bare Pnma-NiSi(010) (shortest cell edge along b), surface Ni atom (bonded to 5 Si, and to Al of the adsorbate; 0.1 Å below the adsorbate-free surface's top heavy atom) beside reacted AlEt3 (split into C4H10Al (on Ni) and C2H5 (on Si)), coverage 0.89 per nm² | PBEsol ΔSCF on r²SCAN+rVV10 geometries (remark: its lab check passed, but had no case like this; the thin slab distorts; the surface is metastable, as it has a lower form; other products may be lower) | EB(Ni 2p3/2) − EB(substrate Ni 2p3/2): -0.52 eV